Crystal & Symmetry & Method & Result \\
\hline
YMgCl4 & P-3m1 & r2SCAN+rVV10 & atomic volume 23.7 Å³ per atom \\
Bi$_{4}$AlIn$_{3}$ & P-43m & r2SCAN+rVV10 & ΔE$_{f}$ -0.02 eV/atom \\